Calculated properties

## bare bixbyite In2O3(111), etch step SF4(g) → F (on 2 In) + SF3 (on 1 O) (SF4 breaking its S-F bond), 1.78 nm² cell
r2SCAN+rVV10 results
remark: charges from the smooth valence density
Σq_Bader (gas-derived atoms, products adsorbed): -0.28 e

## amorphous SiO2 with 2.1 OSiMe3 and 2.1 OH per nm², etch step (*O)3Si(OH) + HF(g) + NH3(g) → (*O)2SiF(OH) + *OH + NH3(g) (HF breaking the Si-O back bond, with NH3 as the proton's relay), at the Si that starts bonded to O at 1.60, O at 1.61, O at 1.62 and O at 1.65 Å, whose 1.61 Å bond breaks, 1.45 nm² cell
rev-vdW-DF2//r2SCAN+rVV10 results
remark: not checked against measurements; a better way to the gas may need less; one patch of a glass that a learned potential made; one site of one small amorphous model
energy required to desorb the volatile reaction product: 0.60 eV

## bare In$_{0.5}$Ga$_{0.5}$As(110) slab, recoil ejection of Ga from the surface, Ga held by 3 Ga-As bonds to the surface, 0.84 Å below the outermost atom, knocked at 25° to the outward normal with a random open azimuth, 7.027 eV recoil, single trajectory, 1.46 nm² slab cell, 0 K
r2SCAN molecular dynamics results
rise in potential energy 13.35 fs into the simulation: 0.59 eV
rise in potential energy 26.7 fs into the simulation: 1.83 eV
rise in potential energy 44.28 fs into the simulation: 2.65 eV
rise in potential energy 60.37 fs into the simulation: 3.03 eV
rise in potential energy 77.48 fs into the simulation: 3.51 eV
rise in potential energy 99.28 fs into the simulation: 4.04 eV

## cubic diamond (carbon), interstitial Na ($\mathrm{Na_{i}}$), defect charge -1, carrier-phonon scattering not included
PBEsol (partly with r2SCAN force constants) + T-matrix and Boltzmann transport results
remark: the same calculation in r2SCAN missed its lab check on dopants that give free carriers; from a small supercell, whose images affect the defect strongly
k$_L$ (300 K, defect conc. 1e17 cm⁻³): 2290 W m⁻¹ K⁻¹
lattice thermal conductivity κ$_L$ (300 K, 1e18 defects/cm³): 2100 W m⁻¹ K⁻¹
lattice thermal conductivity at 300 K for a defect concentration of 1 × 10¹⁹ cm⁻³: 1300 W m⁻¹ K⁻¹
κ$_{latt}$(300 K) at a defect concentration of 1×10²⁰ cm⁻³: 481 W m⁻¹ K⁻¹

## amorphous oxide of In and Zn in the atomic ratio 1:3, O atom (of those within 4 Å) whose 1s level changes most at an O vacancy holding one H (charge -1; with two electrons trapped on metals)
HSE06 on r2SCAN geometries results
remark: such values missed their lab check; a learned potential made the glass; most sites may ionize in a larger cell; some sites aren't minima in HSE06; some sites include a lasting rearrangement of the glass; most sites are probably less stable than at charge +1
unsigned ¹⁷O QCC (C_Q), avg. of 27 sites: 3.57 MHz
min abs(C_Q) of ¹⁷O over 27 sites: 1.11 MHz
¹⁷O NMR quadrupolar coupling magnitude abs(C_Q), highest of 27 sites: 5.96 MHz
spread (1 s.d.) in the absolute value of the nuclear quadrupole coupling constant C_Q of ¹⁷O among 27 sites: 1.38 MHz
mean abs(C_Q) of ¹⁷O bonded to 2 In and 2 Zn (3 sites): 2.04 MHz
mean abs(C_Q) of ¹⁷O bonded to 1 In and 2 Zn (6 sites): 5.13 MHz

## surface reaction CH$_3$OH(ads) → CH$_3$(ads) + OH(ads) on (CH$_3$)$_3$CN-covered Mo(110) (2.9 (CH$_3$)$_3$CN per nm²), lateral cell area: 1.75 nm²
optB88-vdW//rev-vdW-DF2 results
remark: the same calculation in rev-vdW-DF2 missed its lab check on clean surfaces' barriers; a structure isn't fully relaxed; a lower path, on which other bonds change too, may exist; the clean surface's cell may differ in width
ΔΔE_TS (covered − clean, each vs. gas phase): 0.43 eV

## Al substituted for Mo at the coincidence interface of tetragonal MoSi$_2$(110) and the Ru(0001) surface, 1 solute per 1.24 nm², 7:19 surface unit cell match, twist angle 4.2°, Ru strain 1.6% and 1.3%
DFT (PBEsol) results
remark: not checked against measurements; an idealized interface, with no sites tried inside the Ru; a lower structure may exist; a lower, rearranged form isn't counted
segregation energy at the most stable site, relative to a substitutional site in bulk MoSi$_2$ (negative = favorable segregation): -2.16 eV

## HfO$_2$($\bar{1}$11) (monoclinic, hydroxylated, 2.3 terminal OH nm⁻² + 2.3 bridging OH nm⁻²), O atom (bonded to C; O-C 1.14 Å; one of 2 alike) of intact adsorbed Cr(CO)6, coverage = 0.76/nm2
PBEsol ΔSCF on r2SCAN+rVV10 geometries results
remark: its lab check passed, but had no case like this; a bond of the surface opens; less sure, as electrons probably drifted into a level that the hole pulls down
O 1s core-level binding energy (CLBE, from the surface's pre-adsorption vacuum level, aligned to one measured peak): 538.40 eV
oxygen 1s core-electron binding energy shift (ΔCEBE) from the same level in the substrate: 3.06 eV

## amorphous InGaZnO$_4$ cooled from the melt at 270 K/ps, O atom (neighbours Ga at 1.84 Å (which has 4 O), Zn at 2.02 Å (4 O), In at 2.03 Å (4 O); 3.01 Å from the defect) at an O vacancy (charge 0; the missing O was bonded to 1 In and 2 Zn; nearest metals Zn at 1.7 Å, Zn at 1.7 Å, In at 2.5 Å, Ga at 3.6 Å and Zn at 3.6 Å)
r2SCAN with half a core hole results
remark: such values missed their lab check; a learned potential made the glass
shift in the O K-edge absorption threshold with respect to the same atom without the defect: -0.98 eV
O K-edge XAS spectral centroid relative to that of the same atom in the absence of the defect: -0.18 eV

## aqueous half-reaction [Co(C10H12N2O8)]⁻ + H2O + e⁻ ⇌ [Co(C10H12N2O8)(H2O)]²⁻, ligand, in any protonation state: ethylenediaminetetraacetate
r2SCAN-D4/SMD//B3LYP-D4 with no outer waters and a literature proton hydration energy results
remark: the same calculation in ωB97M-V/SMD missed its lab check; the method's mean absolute error on like measurements is 0.26 V
standard-state reduction potential referenced to SHE: -0.63 V

## reaction Rh(CH2CHCHCH2)(Cp)* → Rh(CH2CHCCH2)(Cp)* + H* on Rh(211) precovered with 7.9 O per nm², lateral cell area: 1.78 nm²
rev-vdW-DF2 results
remark: the surface itself rearranges; the layer rearranges into a higher form than its reference, and a lower one may exist
d$_{TS}$(C-H), breaking bond: 1.43 Å
magnitude of the imaginary vibrational wavenumber at the saddle point, slab kept rigid: 800 cm-1
q$_{ads}$(TS), net Bader charge: 0.37 e
ZPE(TS) − ZPE(reactant state): -0.15 eV

## ZrO$_2$ + 6.25 at.% Ag (cation basis), orthorhombic Pbca, antipolar, with 4.69% of O sites empty to balance the dopant charge, stress-free, Zr$_{30}$Ag$_2$O$_{61}$ SQS supercell, one configuration
DFT (LDA) results
remark: not checked against measurements
relative energy with respect to the monoclinic phase: 26.7 meV per formula unit

## (La, V):ZrO$_2$, antipolar orthorhombic Pbca, La/(all cations) = 6.25%, V/(all cations) = 6.25%, stress-free, Zr$_{28}$La$_2$V$_2$O$_{64}$ SQS supercell, one configuration
DFT (LDA) results
remark: not checked against measurements
shortest pseudocubic lattice parameter: 5.008 Å
b$_{pc}$ (a$_{pc}$ ≤ b$_{pc}$ ≤ c$_{pc}$): 5.051 Å
longest pseudocubic lattice parameter: 5.214 Å

## cluster of 5 Rh atoms on the bare monoclinic ZrO$_2$($\bar{1}$11) surface, lowest-energy non-flat-lying structure
r2SCAN+rVV10 results
shortest Rh-Rh bond length in the cluster: 2.44 Å
nearest-neighbor distance to a surface O atom: 2.02 Å
net Bader charge of the cluster: 0.15 e
Σm_Hirshfeld over the cluster atoms (spin only): 4.8 Bohr magnetons
cluster adhesion energy referenced to the unrelaxed gas-phase cluster in its supported shape (positive means bound): 6.78 eV

## oxidation of the Si-Ge bond in the SiGe cluster model Si(OH)$_2$F-GeH$_3$ by aqueous peracetic acid, microsolvated by 3 additional H2O, c(etchant) = 1 mol/L, oxidation in multiple steps
r2SCAN-D4/SMD//B3LYP-D4 results
remark: this method missed its lab check; the change with temperature is unreliable; ωB97M-V's barriers for Ge and SiGe are far above those from measured etch rates
log₁₀(k$_{TST}$/s⁻¹) per bond (80 °C, [etchant] = 1 M): 5.3

## gas-phase ion-pair formation e⁻ + MnCp(CO)(NH3) → MnCp(NH3)⁻ (as loosely held pieces) + CO⁺ + e⁻
PBE0-D3(BJ)//ωB97X-D3(BJ) results
remark: not checked against measurements; a ground state's spin is unsure
0 K thermochemical threshold energy: 14.47 eV